DFT results

Task: estimate the HSE06 result for RuNa2ONCl5 (Pmn21).
Answer: calculated energy gap 3.42 eV

Task: estimate the r2SCAN+rVV10 result for Ag3Rb2BH4 (P3).
Answer: calculated energy gap 0.00 eV